First-principles data

compound; system; functional; remark; ¹⁷O quadrupole coupling constant (C_Q) [MHz]; η (EFG)
amorphous InGaZnO4 (cooled at 270 K/ps); "O atom (bonded to 1 In and 2 Ga; 3.31 Å from the defect) at an O vacancy holding two H (charge +2; as one H on metal and a hydroxyl; the missing O was bonded to 3 Zn; nearest metals Zn at 1.8 Å, Zn at 2.2 Å, Zn at 2.5 Å, Zn at 3.2 Å and In at 3.7 Å)"; r²SCAN; "such values missed their lab check; a learned potential made the glass"; 4.30; 0.70